Simulation summary

Within MACE-MPA-0 (machine-learned potential), SrAl2O4 [Pnma] (remark: without LO-TO splitting) is found to have a maximum zone-center phonon frequency (no LO-TO splitting) of 737 cm^-1.

Within SevenNet-l3i5 (machine-learned potential), WGeSi [C2/m] (remark: without LO-TO splitting) is found to have a maximum zone-center phonon frequency (no LO-TO splitting) of 389 cm^-1.